At the r2SCAN+rVV10 level, the etch step (*O)3SiF + PF3(g) → (*O)2SiF2 + *OPF2 (PF3 breaking the Si-O back bond) on α-cristobalite SiO2(101) with 4.9 single silanols per nm² (1.63 nm² cell) shows a Si-F distance at the transition state (a bond that the reaction forms) of 2.08 Å, a O-P distance at the transition state (a bond that the reaction forms) of 2.08 Å, a scissile F–P bond length in the transition structure of 1.83 Å and a scissile Si–O bond length in the transition structure of 1.71 Å.
According to r2SCAN+rVV10, the etch step (*Si)2(*SiH)SiF + HF(g) + HF(g) → (*Si)2SiF2 + *SiH2 + HF(g) (HF breaking the Si-Si dimer bond, with a second HF as the proton's relay) on mono-H-terminated Si(100)-(2×1) (one H bonded to each dimer atom) (in-plane supercell area: 1.18 nm2) has a r(Si-F) at the TS, bond formed of 1.87 Å, a r(F-H) at the TS, bond formed of 1.04 Å, a r(Si-H) at the TS, bond formed of 2.09 Å, a F-H distance at the transition state, a bond that the reaction breaks, shorter of two of 1.28 Å, a F–H distance at the saddle point, longer of two bonds broken by the reaction of 1.34 Å and a Si–Si distance at the saddle point, bond broken by the reaction of 2.47 Å.
At the r2SCAN+rVV10 level, the etch step (*N)2(*NH)Si(CH3) + HF(g) → (*N)2SiF(CH3)···*NH2 (HF adding across the Si-N back bond (to *NH)) on β-Si3N4(0001) slab capped with 6.0 NH2/nm² and 6.0 NH/nm² (lateral cell size: 1.50 nm²) shows a Si-F distance at the transition state (a bond that the reaction forms) of 2.24 Å, a N-H distance at the transition state (a bond that the reaction forms) of 1.03 Å, a scissile F–H bond length in the transition structure of 1.75 Å and a lower-bound value of the transition structure's imaginary frequency of 213 1/cm.
According to r2SCAN+rVV10, the etch step (*Si)SiF3 + HF(g) → *SiH + SiF4(g) (HF breaking the last Si-Si back bond; once the site has reacted with 2 HF) on Si0.5Ge0.5(100)-(2×1), with one H on each dimer atom (at the Si that starts bonded to F at 1.58, F at 1.59, F at 1.59 and Si at 2.33 Å, whose 2.33 Å bond breaks, 1.22 nm² cell) (remark: one random arrangement of the alloy) has a Si-F distance at the transition state (a bond that the reaction forms) of 1.90 Å, a Si-H distance at the transition state (a bond that the reaction forms) of 1.84 Å, a scissile F–H bond length in the transition structure of 1.18 Å, a scissile Si–Si bond length in the transition-state geometry of 2.54 Å and a lower-bound value of the transition structure's imaginary frequency of 989 1/cm.